Simulation summary

Q: What does r2SCAN+SOC give for a substitutional C impurity at the N site (CN) (6-fold site) in Mg$_3$BN$_3$ (P4/mmm) (1 in 24)?
A: The total spin magnetic moment of the cell is 1 μ_B, the largest local magnetic moment (spin contribution) is 0.285 μ_B and the maximum absolute site-resolved orbital moment m$_{orb}$ is 0.003 μ_B.

Task: estimate the r2SCAN+D3(BJ)-ATM result for a neutral B interstitial (B$_{i}$) in Al$_3$B$_5$N$_5$P$_3$ (Cm) (32-atom cell).
Answer: total spin magnetic moment of the cell 0.936 μ_B and largest local magnetic moment (spin contribution) 0.189 μ_B

Task: estimate the r2SCAN+rVV10 result for a neutral Sn interstitial (Sn$_{i}$) in Sn$_2$HfSiO$_6$ (R3) (40-atom cell) (remark: doubtful).
Answer: total spin magnetic moment of the cell 2 μ_B

Q: What does DFT-PBEsol give for a neutral F vacancy in a sheet of CuF3 (32-atom cell) (remark: doubtful: two programs disagree under PBEsol)?
A: The total spin magnetic moment of the cell is 15 μ_B and the largest local magnetic moment (spin contribution) is 1.098 μ_B.

Task: estimate the mBEEF result for a substitutional Te impurity at the Cu site (TeCu) (site 1 of 2) in Cu$_3$PS$_4$ (Pmn2$_1$) (1 in 12).
Answer: total spin magnetic moment of the cell 0.999 μ_B and largest local magnetic moment (spin contribution) 0.344 μ_B

Q: What does WC give for rhodium at the ruthenium position in NaRuF6 (R-3, No. 148) (substituted fraction x = 1/4) (remark: doubtful)?
A: The total spin magnetic moment of the cell is 7.001 μ_B and the largest local magnetic moment (spin contribution) is 1.984 μ_B.

Task: estimate the DFT-HSE06 result for a neutral F interstitial (F$_{i}$) in PtNiF$_2$ (R$\bar{3}$m) (36-atom cell).
Answer: total spin magnetic moment of the cell 21 μ_B and largest local magnetic moment (spin contribution) 1.758 μ_B

Task: estimate the DFT (LDA) result for a substitutional Sb impurity at the Sn site (SbSn) in ZnAl$_2$SnO$_6$ (R3) (1 in 4).
Answer: total spin magnetic moment of the cell 0.926 μ_B and largest local magnetic moment (spin contribution) 0.438 μ_B